Simulation summary

formula  space group  system  functional  remark  result
Al$_{5}$Rh$_{4}$Ir  P4/m, #83  neutral missing Al atom (next to 8 Rh), 30-atom supercell, referenced to the pure elements  PBEsol  -  defect formation energy 2.51 eV
VAlC$_{2}$  P6$_{3}$mc, #186  -  PET-OMat-S (machine-learned potential)  -  VRH shear modulus G 60.90 GPa; isotropic Young's modulus in the Voigt–Reuss–Hill (VRH) scheme 161.7 GPa; elastic stiffness constant C$_{11}$ 274.0 GPa; elastic stiffness constant C$_{12}$ 159.8 GPa; elastic stiffness constant C$_{13}$ 108.7 GPa; elastic stiffness constant C$_{33}$ 173.5 GPa
NiPt$_{2}$Te$_{3}$  C2/m, #12  -  MACE-MPA-0 (machine-learned potential)  -  frequency of the lowest Γ-point optical mode (negative values denote imaginary frequencies) 33.98 cm-1
ordered Ge$_{0.5}$Si$_{0.5}$O$_{2}$  Cc, #9  -  SevenNet-l3i5 (machine-learned potential)  -  average volume per atom 19.2 Å³ per atom
(001) orthorhombic strontium dihydride surface  -  14.4-Å-thick slab  RPBE  -  calculated VBM–CBM gap 3.05 eV
(100) Ga$_{2}$In$_{2}$K surface  I4/mmm, #139  9.2-Å-thick slab  r2SCAN  -  calculated VBM–CBM gap 0.00 eV
Co$_{2}$PdPtSi$_{2}$Ge$_{2}$  Pm, #6  -  LAK  doubtful: it includes the strain energy of another functional's geometry  enthalpy of formation -0.21 eV/atom
Ni$_{2}$FeMn  Pmmm, #47  Ti substitutional on Mn, substituted fraction x = 1/8  PBEsol  -  a-axis length 2.484 Å; b lattice parameter 3.548 Å; cell length c 4.948 Å; doped-site bond distance d$_{avg}$, averaged over the 12 nearest neighbours 2.523 Å; ΔV$_{atom}$/V$_{atom}$ 0.655 %